DFT results

Al1 Hf1 V1 (Amm2) by r²SCAN -> Hf 5d partial density of states at the Fermi level per eV per Hf atom 0.84, V 3d partial density of states at the Fermi level per eV per V atom 0.88, Al 3p partial density of states at the Fermi level per eV per Al atom 0.22
CaMg4Ag2 (P42/mnm) by r²SCAN -> Ca 3d partial density of states at the Fermi level per eV per Ca atom 0.51, Ag 4d partial density of states at the Fermi level per eV per Ag atom 0.022
Ge2 Y1 (Cmmm) by r²SCAN -> Y 4d partial density of states at the Fermi level per eV per Y atom 0.31, Ge 4s partial density of states at the Fermi level per eV per Ge atom 0.053, Ge 4p partial density of states at the Fermi level per eV per Ge atom 0.19
Al1 Ca1 Cu1 (P-62m) by r²SCAN -> Ca 3d partial density of states at the Fermi level per eV per Ca atom 0.50, Cu 3d partial density of states at the Fermi level per eV per Cu atom 0.081, Al 3p partial density of states at the Fermi level per eV per Al atom 0.50
LaYInAl (F-43m) by r²SCAN -> La 5d partial density of states at the Fermi level per eV per La atom 0.43, La 4f partial density of states at the Fermi level per eV per La atom 0.090, Y 4d partial density of states at the Fermi level per eV per Y atom 0.49, In 5s partial density of states at the Fermi level per eV per In atom 0.054, In 5p partial density of states at the Fermi level per eV per In atom 0.18, Al 3p partial density of states at the Fermi level per eV per Al atom 0.21
Al6 Pd5 (Immm) by r²SCAN -> Pd 4d partial density of states at the Fermi level per eV per Pd atom 0.20, Al 3p partial density of states at the Fermi level per eV per Al atom 0.30
Co1 Ni1 (R-3m) by r²SCAN -> Co 3d partial density of states at the Fermi level per eV per Co atom 0.98, Ni 3d partial density of states at the Fermi level per eV per Ni atom 0.83
Cu15 Zn1 (P4/mmm) by r²SCAN -> Cu 3d partial density of states at the Fermi level per eV per Cu atom 0.096, Zn 3d partial density of states at the Fermi level per eV per Zn atom 0.007